Computed values

rhombohedral ordered Ge1.5Si1.5N4 in R3 | LDA | calculated band gap: 3.16 eV
boron nitride, ultrathin sheet | PBE | average in-plane Young's modulus Y2D: 275.5 N/m